At the binary-encounter-Bethe (BEB) theory on G0W0 levels//ωB97X-D3(BJ) level, gaseous InMe2(NiPr2) (name: (diisopropylamido)dimethylindium) (remark: not checked against measurements) shows an energy of the electron-impact ionisation cross-section maximum of 72 eV.

According to binary-encounter-Bethe (BEB) theory on G0W0 levels//ωB97X-D3(BJ), gaseous SeCl(OSiMe3) (name: chloro(trimethylsiloxo)selenium) (remark: not checked against measurements) has an energy of the electron-impact ionisation cross-section maximum of 70 eV.

At the binary-encounter-Bethe (BEB) theory on G0W0 levels//ωB97X-D3(BJ) level, gaseous GaCl2(OSiMe3) (name: dichloro(trimethylsiloxo)gallium) (remark: not checked against measurements) shows an energy of the electron-impact ionisation cross-section maximum of 74 eV.

At the binary-encounter-Bethe (BEB) theory on G0W0 levels//ωB97X-D3(BJ) level, gaseous AsO2H (name: hydridodioxoarsenic) (remark: not checked against measurements) shows an energy of the electron-impact ionisation cross-section maximum of 85 eV.

According to binary-encounter-Bethe (BEB) theory on Hartree-Fock orbitals with an ωB97M-V threshold, gaseous SeMePh (name: methyl(phenyl)selenium) (remark: not checked against measurements) has an energy of the electron-impact ionisation cross-section maximum of 70 eV.

According to binary-encounter-Bethe (BEB) theory on G0W0 levels//ωB97X-D3(BJ), gaseous tmeda (name: tetramethylethylenediamine) (remark: not checked against measurements) has an energy of the electron-impact ionisation cross-section maximum of 74 eV.

According to binary-encounter-Bethe (BEB) theory on G0W0 levels//ωB97X-D3(BJ), gaseous GaH3 (name: gallium trihydride) (remark: not checked against measurements) has an energy of the electron-impact ionisation cross-section maximum of 69 eV.

At the binary-encounter-Bethe (BEB) theory on G0W0 levels//ωB97X-D3(BJ) level, gaseous SeMe(NHtBu) (name: (tert-butylamido)(methyl)selenium) (remark: not checked against measurements) shows an energy of the electron-impact ionisation cross-section maximum of 69 eV.

At the binary-encounter-Bethe (BEB) theory on G0W0 levels//ωB97X-D3(BJ) level, gaseous ZnMe(OCH2CF3) (name: methyl(2,2,2-trifluoroethoxo)zinc) (remark: not checked against measurements) shows an energy of the electron-impact ionisation cross-section maximum of 102 eV.

At the binary-encounter-Bethe (BEB) theory on G0W0 levels//ωB97X-D3(BJ) level, gaseous SeOF2 (name: difluorooxoselenium) (remark: not checked against measurements) shows an energy of the electron-impact ionisation cross-section maximum of 102 eV.

At the binary-encounter-Bethe (BEB) theory on G0W0 levels//ωB97X-D3(BJ) level, gaseous Si(iPr)Cl2 (name: dichloro(isopropyl)silicon) (remark: not checked against measurements) shows an energy of the electron-impact ionisation cross-section maximum of 68 eV.

According to binary-encounter-Bethe (BEB) theory on G0W0 levels//ωB97X-D3(BJ), gaseous SbH2(SH) (name: dihydrido(sulfanyl)antimony) (remark: not checked against measurements) has an energy of the electron-impact ionisation cross-section maximum of 56 eV.

According to binary-encounter-Bethe (BEB) theory on G0W0 levels//ωB97X-D3(BJ), gaseous SrCl (name: strontium monochloride) (remark: not checked against measurements) has an energy of the electron-impact ionisation cross-section maximum of 44 eV.

At the binary-encounter-Bethe (BEB) theory on Hartree-Fock orbitals with an ωB97M-V threshold level, gaseous SeH(hmds) (name: (bis(trimethylsilyl)amido)hydridoselenium) (remark: not checked against measurements) shows an energy of the electron-impact ionisation cross-section maximum of 70 eV.

At the binary-encounter-Bethe (BEB) theory on G0W0 levels//ωB97X-D3(BJ) level, gaseous SiHMeCl2 (name: dichloro(methyl)silane) (remark: not checked against measurements) shows an energy of the electron-impact ionisation cross-section maximum of 68 eV.

According to binary-encounter-Bethe (BEB) theory on G0W0 levels//ωB97X-D3(BJ), gaseous SeH(NCO) (name: hydrido(isocyanato)selenium) (remark: not checked against measurements) has an energy of the electron-impact ionisation cross-section maximum of 77 eV.

According to binary-encounter-Bethe (BEB) theory on G0W0 levels//ωB97X-D3(BJ), gaseous Sb(NH2) (name: amidoantimony) (remark: not checked against measurements; a ground state's spin is unsure) has an energy of the electron-impact ionisation cross-section maximum of 57 eV.

At the binary-encounter-Bethe (BEB) theory on G0W0 levels//ωB97X-D3(BJ) level, gaseous BHBr2 (name: dibromoborane) (remark: not checked against measurements) shows an energy of the electron-impact ionisation cross-section maximum of 62 eV.

At the binary-encounter-Bethe (BEB) theory on G0W0 levels//ωB97X-D3(BJ) level, gaseous GeCl3(NHtBu) (name: (tert-butylamino)trichlorogermane) (remark: not checked against measurements) shows an energy of the electron-impact ionisation cross-section maximum of 71 eV.

At the binary-encounter-Bethe (BEB) theory on G0W0 levels//ωB97X-D3(BJ) level, gaseous SnCl3(NC4H8) (name: trichloro(pyrrolidino)tin) (remark: not checked against measurements) shows an energy of the electron-impact ionisation cross-section maximum of 70 eV.

According to binary-encounter-Bethe (BEB) theory on G0W0 levels//ωB97X-D3(BJ), gaseous SeI2 (name: selenium diiodide) (remark: not checked against measurements) has an energy of the electron-impact ionisation cross-section maximum of 53 eV.

According to binary-encounter-Bethe (BEB) theory on G0W0 levels//ωB97X-D3(BJ), gaseous SnCl3(NiPr2) (name: trichloro(diisopropylamido)tin) (remark: not checked against measurements) has an energy of the electron-impact ionisation cross-section maximum of 71 eV.

At the binary-encounter-Bethe (BEB) theory on G0W0 levels//ωB97X-D3(BJ) level, gaseous SiMe(OEt)3 (name: triethoxy(methyl)silane) (remark: not checked against measurements) shows an energy of the electron-impact ionisation cross-section maximum of 78 eV.

At the binary-encounter-Bethe (BEB) theory on G0W0 levels//ωB97X-D3(BJ) level, gaseous InCl(OH2) (name: aquachloroindium) (remark: not checked against measurements) shows an energy of the electron-impact ionisation cross-section maximum of 72 eV.